DFT results

With LAK + Boltzmann transport with a constant relaxation time, we obtain for ZrGeTe (space group P4/nmm) (r2SCAN structure) (remark: the same calculation in r2SCAN missed its lab check on Hall coefficients for a constant mean free path; so anisotropic that a polycrystal's value can lie far from the mean) an ordinary weak-field Hall coefficient at 295 K (negative if electron-like) (field along a) of -7.52 ×10⁻¹⁰ m³/C, an ordinary weak-field Hall coefficient at 295 K (negative if electron-like) (field along c) of 2.08 ×10⁻¹⁰ m³/C and an ordinary weak-field Hall coefficient at 295 K (negative if electron-like) (averaged over directions) of -4.32 ×10⁻¹⁰ m³/C. Calculations on an In atom (neighbours O at 2.05, 2.10, 2.14, 2.16, 2.41 and 2.60 Å; nearest metal Zn at 2.91 Å; 3.26 Å from the defect) at interstitial H (charge +1; as a hydroxyl; nearest metals Zn at 2.3 Å, In at 2.5 Å, Zn at 2.8 Å, In at 2.9 Å and Zn at 3.1 Å) in amorphous InGaZnO4 (cooled at 270 K/ps) with HSE06 on r²SCAN geometries (remark: such values missed their lab check, which had only other elements; a learned potential made the glass) yield a quadrupole coupling C_Q of ¹¹⁵In of -147 MHz and a field-gradient asymmetry η of 0.42. With r²SCAN-D4/SMD//B3LYP-D4, we obtain for the Si–Cl bond-breaking reaction of SiCl(OH)2-Cl with water in the aqueous phase (associative route in pure H₂O, 3 explicit waters in addition to the reactants) (remark: this method missed its lab check) a Gibbs energy of the reactant complex relative to the separated reactants (25 °C) of 0.1 kJ/mol, a Gibbs energy of the first transition state relative to the separated reactants (Si-O forms, 25 °C) of 35.8 kJ/mol, a Gibbs energy of the intermediate relative to the separated reactants (adduct, 25 °C) of 14.9 kJ/mol and a Gibbs energy of the product complex relative to the separated reactants (25 °C) of -37.2 kJ/mol. Calculations on dissociative electron capture by gaseous IrBr(CO)3 to give Ir(CO)3⁻ and atomic bromine with B2GP-PLYP-D3(BJ)//ωB97X-D3(BJ) (remark: not checked against measurements) yield a thermochemical threshold energy at 0 K of 0.76 eV.